r2SCAN-L run on PbInFeF6 (space group P3m1) finished: largest single-site spin moment (m_max) = 4.076 μB
DD-r2SCANH run on CaS2 (space group I4/mcm) finished: calculated band gap = 2.65 eV
HSE06 run on Cd3ZnS3Te (space group P3m1) finished: calculated band gap = 0.63 eV
r2SCAN run on Cs2PoBrCl5 (space group I4mm) finished: calculated Eg (direct) = 3.660 eV
HSE06 run on ZrRhPdAu (space group Pmmm), -1.6% uniaxial strain along [010] finished: cell volume per atom = 16.1 Å³ per atom
EAM (force field) run on Ti3Cu (space group Pm-3n) finished: bulk modulus B0 = 96 GPa
mBEEF run on BaCaAu2Ag2 (space group P-3m1) finished: cell volume per atom = 26.2 Å³ per atom
SOGGA11 run on PbSn5Se6 (space group C2/m) (remark: without LO-TO splitting) finished: highest-frequency Γ mode without LO–TO splitting = 152 1/cm
PBEsol run on La2PdIrGa4 (space group Amm2) finished: cell volume per atom = 19.6 Å³ per atom
PBEsol run on AgAuCuSbSe4 (space group P222), constrained to the AgAuCuSbTe4 lattice finished: average nearest-neighbor distance = 2.581 Å, avg. NN distance at the Se site (4 neighbors) = 2.676 Å
HSE12s run on NaInTe2 (space group P-4m2) finished: calculated band gap = 1.45 eV
HSE06 run on GaAl2P3 (space group Immm) finished: cell volume per atom = 16.3 Å³ per atom